DFT results

Q: What does optB88-vdW give for a sheet of NbSSe in P-3m1 (4 layers)?
A: The density of states within about 0.2 eV of the Fermi level is 0.887 states/eV per atom.

Q: What does DFT (PBEsol) give for the (001) surface of YP in Fm-3m (16.8 Å film)?
A: The work function is 4.19 eV.

Task: estimate the PET-OMAD-S (machine-learned potential) result for B2NP in R3m.
Answer: volume 8.7 Å³ per atom

Task: estimate the r2SCAN+D3(BJ) result for a sheet of WAsBr in P63mc (1 layer).
Answer: formation energy 0.02 eV per atom

Task: estimate the DFT (PBEsol) result for InAl4 in I4/mmm.
Answer: density of states within about 0.2 eV of the Fermi level 0.430 states/eV per atom

Q: What does DFT (PBEsol) give for Au substituting for Pt in Pt2Ga3 in P-3m1 (1 in 12)?
A: The density of states within about 0.4 eV of the Fermi level is 0.222 states/eV per atom.

Task: estimate the SevenNet-0 (machine-learned potential) result for Y3InP3N in P4/mmm.
Answer: volume 21.3 Å³ per atom

Q: What does DFT (PBE) give for a (010) slab of YSc2N3 in Immm (6.9 Å thick layer)?
A: The computed band gap is 0.17 eV.

Q: What does DFT (PBEsol) give for MoPAs in Cmc21 (remark: doubtful: it includes the strain energy of another functional's geometry)?
A: The formation energy is -0.47 eV per atom.

Q: What does MACE-MPA-0 (machine-learned potential) give for a (110) slab of CuAsN2 in I-42d (4.8 Å thick layer)?
A: The surface energy is 0.47 J/m².

Task: estimate the DFT (PBEsol) result for the neutral N self-interstitial (N_i) in InAlN2 in P3m1 (supercell of 36 atoms).
Answer: net spin moment of the cell 1.029 μB and largest spin moment on one atom 0.368 μB

Task: estimate the DFT (PBEsol) result for a neutral vacancy on the Ba sublattice (V_Ba) (9-fold site) in Ba3Mo2O7 in I4/mmm (supercell of 24 atoms).
Answer: mean outward shift of the defect site's first shell of neighbours 0.027 Å and largest shift of a host atom 0.112 Å

Task: estimate the r2SCAN meta-GGA result for YSc2Al2GaN6 in C2.
Answer: formation energy -1.39 eV per atom

Task: estimate the DFT (PBEsol) result for LaBr2Cl in Pm.
Answer: density 4.837 g/cm³, mean distance to the nearest neighbour 2.994 Å, lattice constant a 7.636 Å, lattice constant b 4.401 Å, lattice constant c 7.799 Å and β of the conventional cell 118.9 °

Q: What does DFT (PBEsol) give for the (010) surface of ZnSnAsP in Cc (8.1 Å film)?
A: The surface energy is 0.70 J/m².

Q: What does DFT (PBEsol) give for ZrHf5C3N3 in Cm?
A: The volume is 11.9 Å³ per atom.